First-principles data

1. (211) Al2GeSe surface (I-42d): r2SCAN+rVV10 surface energy per unit area 0.92 J/m^2
2. tungstenite (WS2) (P63/mmc): r2SCAN+rVV10 net magnetization 0.00 μB/atom
3. (201) Dy2InGe2 surface (P4/mbm): DFT-r2SCAN surface energy per unit area 0.94 J/m^2
4. TmCo6Si4 (P-6m2): DFT-r2SCAN rigidity modulus 120 GPa, Young's modulus E 299 GPa
5. Cd4Se3S (Pmm2): r2SCAN+rVV10 cell volume per atom 27.5 A^3/atom
6. Cd2SeS (Pna21): DFT-HSE06 calculated bandgap 1.84 eV
7. InAlSb2 (P-4m2): an optimally tuned hybrid with spin-orbit coupling calculated bandgap 1.09 eV
8. ZnBeS2 (R3m), Li on Be's site: the study of a defect (r2SCAN, against HSE06's band edges) dopant E_form (mid-gap Fermi level) -0.74 eV
9. Y2Co3Si (R-3m), (11-23) surface: DFT-r2SCAN E_vac − E_F 3.29 eV
10. (111) LiAlO2 surface (I-42d): DFT-r2SCAN surface energy per unit area 1.69 J/m^2
11. CuCdAlTe3 (C2221), elements: metals: DFT-HSE06 energy cost of the most favourable interchange of two atoms of different species 0.17 eV
12. La3ZnSi3 (Cmcm): DFT-r2SCAN maximum local magnetic moment 0.15 Bohr magnetons, saturation magnetisation μ_0M_s 0.07 T, abs(P(E_F)) 21 %
13. (101) La2ZrO5 surface (Pnma): the study of adsorption in HSE06 (starting from r2SCAN's structures) E_ads(F) from HSE06 0.83 eV
14. Si2Te (Cmcm): r2SCAN+U+rVV10 density 3.93 g cm⁻³, energy above the lowest-energy combination of other phases 53 meV atom⁻¹, D(E_F) 0.08 per eV per atom
15. (113) Co3Ni8 surface (C2/m): RPBE (remark: on (113), next to Co and Ni) RPBE activation energy for N2* dissociation 2.19 eV, E_a(N2(g) dissociative adsorption, RPBE) 2.00 eV, final-state energy E_FS for N2 dissociation (adjacent fragments, RPBE) 0.25 eV, DFT-RPBE transition state energy for dissociative chemisorption of N2 2 eV
16. Y3ZrN4 (Cmmm): r2SCAN+rVV10 rigidity modulus 146 GPa, Young's modulus E 352 GPa
17. LiTl (Pm-3m): DFT-r2SCAN bulk elastic modulus 32 GPa
18. (113) HgC3N2H6Cl2 surface (Fddd): band alignment in G0W0 (on r2SCAN's bands) (remark: about 0.5 eV less on a face of like energy) quasiparticle ionisation energy (IE) from G_0W_0 8.16 eV, electron affinity χ of the lowest-energy surface from G_0W_0 3.44 eV
19. (0001) PbBi2Se4 surface (R-3m): r2SCAN+rVV10 valence band maximum below the vacuum level 6.21 eV
20. Ta6CN2 (P-31m), F_i: DFT-r2SCAN binding energy E_b of one inserted F atom 0.28 eV, effective volume of one added fluorine atom 6.6 Å³, change in total cell magnetisation on addition of one fluorine atom 0.00 Bohr magnetons
21. Sc2Fe3Si (P63/mmc): DFT-r2SCAN energy cost of the most favourable interchange of two atoms of different species 1.25 eV
22. Mg2HgSe3 (Cc), V_Hg^0, Hg-rich: r2SCAN+rVV10 formation energy E_f 2.96 eV
23. CeMg2Si2-type BaPd2As2: DFT-r2SCAN net magnetization 0.00 μB/atom
24. Fe4AlGe (C2/m): r2SCAN+rVV10 elongation of the Wulff shape 1.12, equilibrium crystal shape (ECS) flatness 1.04, average surface energy γ_avg of the Wulff particle 2.008 J/m^2, formation energy E_f of 5 nm NPs 0.079 eV per atom, equilibrium morphology sphericity 0.94